First-principles data

Crystal, System, Functional, Remark, Result
SiO2/Si(001) abrupt interface with Hf substituted for Si, 1.69×10¹⁴ per cm², HSE06, an idealized interface; this method failed its lab check, segregation energy from bulk Si -4.07 eV; upward shift of the SiO2 band edges relative to silicon caused by the dopant -0.38 eV
H in an interfacial interstitial site of the Si0.75Ge0.25/Si(001) heterostructure, 0.84×10¹⁴ per cm², r²SCAN, the alloy is an ordered stand-in, segregation energy from bulk Si -0.02 eV; segregation energy E_seg from the Si0.75Ge0.25 interior -0.02 eV
Pt in place of Ti at the interface of C54-TiSi2(010) on Si(001), 0.67×10¹⁴ per cm², r²SCAN, another sort of site lies lower; the contact is strongly strained; an idealized interface; this method failed its lab check, E_interface − E_bulk(C54-TiSi2) of the dopant -0.95 eV
magnesium sitting on aluminum or gallium sites where the AlAs layer meets the underlying GaAs(001), 0.78×10¹⁴ per cm², r²SCAN, -, segregation energy E_seg from the GaAs interior 0.03 eV; segregation energy E_seg from the AlAs interior -0.11 eV
O in place of P at the interface of In0.5Al0.5P on In0.5Ga0.5P(001), 1.55×10¹⁴ per cm², HSE06, -, segregation energy E_seg from the In0.5Ga0.5P interior -0.89 eV; segregation energy E_seg from the In0.5Al0.5P interior -0.01 eV; partition energy E_part (in In0.5Al0.5P − in In0.5Ga0.5P) -0.88 eV; shift in band alignment of In0.5Al0.5P with respect to In0.5Ga0.5P 0.00 eV
H as an interstitial at the interface of C49-TiSi2(131) on Si(111), 1.3×10¹⁴ per cm², HSE06, an idealized interface; the same calculation in r2SCAN failed its lab check, "segregation energy from bulk Si -1.78 eV; ΔE_seg from C49-TiSi2 -1.24 eV; partition energy, bulk C49-TiSi2 minus bulk Si -0.54 eV; n-type SBH modulation by the interfacial dopant, relative to the undoped contact -0.04 eV"
C in place of Si at the interface of PdSi(001) on Si(111), 0.65×10¹⁴ per cm², r²SCAN, another sort of site lies lower; an idealized interface; this method failed its lab check, "segregation energy from bulk Si -0.46 eV; segregation energy E_seg from the PdSi interior -1.98 eV; n-type SBH modulation by the interfacial dopant, relative to the undoped contact 0.00 eV"
Ge/Si(111) heterojunction with Se on an interfacial Ge or Si site, 1.95×10¹⁴ per cm², r²SCAN, -, segregation energy from bulk Si 0.02 eV; segregation energy from bulk Ge -0.18 eV; transfer energy from bulk Si to bulk Ge 0.20 eV